Computed values

* tetragonal MoSe₆W (#123): PET-OMAD-S (machine-learned potential) compression modulus 80 GPa
* trigonal AlAs₂Ga (#156): PBE compression modulus 64 GPa
* tetragonal magnesium germanium arsenide (#122): PBEsol compression modulus 57 GPa
* rhombohedral Co₄GaMn₂Pb (#166): MACE-MPA-0 (machine-learned potential) compression modulus 157 GPa